Simulation summary

1. low-cristobalite SiO₂(101) (single-silanol coverage: 4.9 nm⁻²), band of the O-H stretch of weakly hydrogen-bonded OH bonded to Si and Zn (one mode per cell) at the reacting site before the step Zn-O-H* + Hf(NMe2)4 → Zn-O-Hf(NMe2)3* + HNMe2 (earlier: ZnMe2 binds at O-H and loses Me as CH4, then H2O replaces the grafted group's Me with OH, releasing CH4), cell covering 1.6 square nanometres: r²SCAN+rVV10 (remark: not checked against measurements) I_IR per cell (E ⊥ surface) 1.1 km/mol
2. gallium nitride GaN, interstitial F neighboring interstitial H (Fᵢ–Hᵢ), total magnetization (μB): 0 for q = +2, 1 for q = +1: r²SCAN (remark: the same atoms are lower as another defect; it has rearranged away from the named sites; one vibration describes it poorly; from an extrapolated curve; such values missed their lab check) Huang-Rhys parameter for charge state +2, from the relaxed geometry of charge state +1 53, Huang-Rhys parameter for charge state +1, from the relaxed geometry of charge state +2 120